- ThZrTiO6 (space group Cm): r2SCAN+D3(BJ)-ATM harmonic mean of the directional hole effective masses 1.588 m_e
- tin germanide SnGe13 (space group Imm2), neutral native germanium interstitial, supercell of 28 atoms: DFT (LDA) electronic density of states near the Fermi level (within about 0.4 eV) 0.274 states/eV per atom
- Co3Pt2Ni3 (space group P-4m2), neutral Pt-on-Ni antisite (next to 4 Co, 4 Ni and 4 Pt), 32-atom cell, from the pure elements: MACE-MPA-0 (machine-learned potential) defect formation energy 0.02 eV
- strontium ruthenium antimonide SrRuSb2 (space group P4/nmm), (1 0 0) surface plane, 4.4 Å slab: DFT-r2SCAN E_surf 0.74 J m⁻²
- In4AsSb3 (space group C2/m): DFT-r2SCAN electronic density of states near the Fermi level (within about 0.2 eV) 0.560 states/eV per atom
- lithium zinc gallium sulfide LiZn2GaS4 (space group I-42m), substitutional aluminum on the zinc site, 1-in-8 replacement: DFT-PBEsol calculated widest band gap in the vicinity of the Fermi level 2.424 eV, calculated E_gap (HOMO-LUMO) 0.000 eV
- niobium nickel silicide NbNiSi (space group P4/nmm), substitutional indium on the silicon site, 1-in-8 replacement: DFT-PBEsol substitution energy 3.11 eV
- zinc indium fluoride ZnInF6 (space group R-3), (11-20) surface plane, 10.5 Å slab: DFT-HSE06 calculated electronic band gap 0.00 eV
- Ti5Ir6Zn intermetallic (space group Immm): DFT-PBEsol ΘD (elastic) 357.5 K
- Mg2Pd5Al (space group Pbam), (100) surface, 10.8 Å film: HISS electronic density of states near the Fermi level (within about 0.2 eV) 0.207 states/eV per atom
- AuI (gold monoiodide) (space group Fddd): r2SCAN+rVV10 a 8.919 Å, b lattice parameter 9.550 Å, c lattice constant 12.84 Å
- Ga3AlP2Sb2 (space group Amm2), neutral Ga vacancy (site 1 of 2), 32-atom cell, from the pure elements: DFT (LDA) (remark: doubtful: it includes the strain energy of another functional's geometry) defect formation energy 2.41 eV
- Mn3Ga intermetallic, thin film exposing the (10-10) face, around 9 angstroms thick, outermost gallium swapped out for indium: DFT-PBEsol (remark: doubtful) nearest-neighbor distance averaged over all atoms 2.422 Å, out-of-plane distance between the outermost atoms 8.451 Å, nearest-neighbor distance between a substituted site and the rest of the film 2.663 Å
- ruthenium nickel silicide RuNi4Si10 (space group R-3m), substitutional germanium on the silicon site (site 4 of 5), 10% Ge doping: DFT-PBEsol electronic density of states near the Fermi level (within about 0.4 eV) 0.286 states/eV per atom
- MnIr3Al2 (space group P-3m1), (10-10) surface, 3.7 Å film: PBEsol+DMFT largest persistent d-electron local moment in the paramagnet 3.567 μB, highest instantaneous on-site magnetic moment of the d electrons 3.738 μB
- La5Cu4Zn intermetallic (space group P4/mmm), (1 1 0) surface plane, 10.2 Å slab: DFT-r2SCAN electronic density of states near the Fermi level (within about 0.2 eV) 0.962 states/eV per atom
- BaLaNO (space group Pmc21), neutral vacancy on the barium sublattice, supercell of 32 atoms: DFT-HSE06 average outward breathing displacement of the defect's nearest neighbours 0.211 Å, maximum host-atom displacement 0.425 Å
- V5W4Cr intermetallic (space group P4/mmm), (1 1 0) surface plane, 8.5 Å slab: DFT-PBEsol E_surf 3.13 J m⁻²
- Cs2OsCl5Br (space group I4mm), (100) surface, 10.9 Å film: DFT-r2SCAN largest atomic spin magnetic moment 1.348 μB
- rhombohedral β-CuCNS, substitutional tellurium on the nitrogen site, 1-in-13 replacement: r2SCAN+rVV10 total magnetic moment per cell 1 μB, largest atomic spin magnetic moment 0.384 μB
- Ba2CaNi3Sn3Ge6 (space group Fmm2): SevenNet-l3i5 (machine-learned potential) compression modulus 63 GPa
- barium ruthenium nitride Ba3RuN3 (space group P63/m), (0001) surface plane, 10.9 Å slab: r2SCAN+SOC IP 2.29 eV
- TaNb4Ga3 intermetallic (space group I4/mcm), (1 0 1) surface plane, 4.5 Å slab: DFT-r2SCAN (remark: doubtful: the average over energy may be far from the value at the Fermi level itself, and can even change the other way) electronic density of states near the Fermi level (within about 0.2 eV) 0.757 states/eV per atom
- Si5C (space group Cmc21), substitutional germanium on the carbon site, 1-in-6 replacement: SevenNet-0 (machine-learned potential) substitution energy -0.34 eV
- MgCd2STe2 (space group Cm), (0 1 0) surface plane, 6.6 Å slab: PET-MAD-S 1.6 (machine-learned potential) E_surf 0.37 J m⁻²
- B3PAsSb (space group Cm), (0 1 0) surface plane, 6.8 Å slab: HISS+SOC IP 6.09 eV
- Pb7Se6Te (space group R-3m), neutral vacancy on the selenium sublattice (site 2 of 3), supercell of 42 atoms: r2SCAN+rVV10 calculated widest band gap in the vicinity of the Fermi level 0.510 eV, calculated E_gap (HOMO-LUMO) 0.510 eV
- yttrium gallium tin germanide Y2GaSnGe (space group Cm): DFT-r2SCAN transverse wave speed cT in a polycrystalline solid 2.429 km s⁻¹, ΘD (elastic) 281.3 K
- Fe3Co2Pt3Ni4 (space group Pm), neutral Co vacancy (next to 4 Fe, 5 Ni and 3 Pt), 24-atom cell: DFT-PBEsol average outward breathing displacement of the defect's nearest neighbours -0.010 Å, maximum host-atom displacement 0.053 Å
- HfTeSe4 (space group C2/m): DFT (LDA) effective mass of electrons 0.12 m_e
- Ba3SrPt2O9 (space group P-3m1), Ca substituting for Ba (9-fold site), 1 in 6: vdW-DF-cx (remark: doubtful: it includes the strain energy of another functional's geometry) substitution energy 1.13 eV
- strontium lanthanum telluride Sr2LaTe3, thin film exposing the (11-20) face, ~9 Å slab cut parallel to the {110} planes of the cubic parent structure: DFT-PBEsol electronic density of states near the Fermi level (within about 0.2 eV) 0.370 states/eV per atom